Simulation summary

Task: estimate the PBE result for MgCd$_2$ZnS$_2$O$_2$ (space group Amm2).
Answer: mean distance from S to its 2 nearest neighbours 2.366 Å

Q: What does PBEsol give for Si$_2$Se$_3$S (space group C2)?
A: The mean distance from S to its 2 nearest neighbours is 2.155 Å and the mean distance from Se to its 2 nearest neighbours is 2.291 Å.

Q: What does PBE+D3(BJ) give for Se$_5$S$_4$ (space group P1)?
A: The mean distance from S to its 2 nearest neighbours is 2.268 Å.